Calculated properties

We ran HSE06 on Hf$_5$Sb$_4$ (space group P6$_3$/mcm, No. 193) and found that its calculated band-gap energy is 0.0 eV.